Al14P8Te9 [P21], V on Al's site / derived from HSE06, and from the study of a defect (r2SCAN, against HSE06's band edges) / absolute energy offset of the vanadium acceptor level from the closer of the valence and conduction band edges 0.45 eV